DFT results

HSE06 run on disilicon dinitride oxide in #36, In atom occupying a Si lattice site finished: nearest-neighbour In–N distance, charge state -3 = 2.12 angstrom, displacement of In from the lattice site in charge state -3 = 0.69 angstrom
DD-RSH-CAM run on ordered Ga₀.₁₂₅Al₀.₈₇₅N in #8, In atom occupying an Al lattice site, atomically ordered alloy, substitution at the 2a Wyckoff site, 4 neighbouring N atoms, average site–N distance 1.90 Å finished: nearest-neighbour In–N distance, charge state 0 = 2.09 angstrom, displacement of In from the lattice site in charge state 0 = 0.00 angstrom
DD-RSH-CAM run on wurtzite aluminium nitride, In atom occupying an Al lattice site finished: nearest-neighbour In–N distance, charge state 0 = 2.09 angstrom, displacement of In from the lattice site in charge state 0 = 0.01 angstrom, nearest-neighbour In–N distance, charge state -2 = 2.21 angstrom, displacement of In from the lattice site in charge state -2 = 0.08 angstrom
r²SCAN run on alpha-Si3N4 in P31c, In on Si's site, on the 6c site with 4 N neighbours at a mean 1.74 Å finished: nearest-neighbour In–N distance, charge state +1 = 2.05 angstrom, displacement of In from the lattice site in charge state +1 = 1.64 angstrom, nearest-neighbour In–N distance, charge state 0 = 1.98 angstrom, displacement of In from the lattice site in charge state 0 = 0.21 angstrom, nearest-neighbour In–N distance, charge state -1 = 2.00 angstrom, displacement of In from the lattice site in charge state -1 = 0.12 angstrom